According to r2SCAN+rVV10, a ferroelectric Pca2_1 Hf₀.₅Zr₀.₅O₂(001) film sandwiched between Mo(110) electrodes under short-circuit conditions (8 cation planes thick, ordered alloy, bcc Mo strained to fit the film, abrupt single-domain model, polarization counted from cubic fluorite, with Ta in place of all the outermost cations and 1/2 O added for each outermost cation at its top interface, polarized away from the top interface, at the interface that the polarization points toward) (remark: not checked against measurements; the film reconstructed here) has an interface distance d from the film's terminal cations to the electrode's first atomic layer of 2.56 angstrom, a first-layer buckling of the electrode of 0.37 angstrom, a total Bader charge in the interface-side half of the electrode slab of 0.54 e/nm², an average Bader charge per O atom in the film's outermost O layer of -1.25 e and a height of the film's outermost O atom relative to its last cation plane of 1.23 angstrom.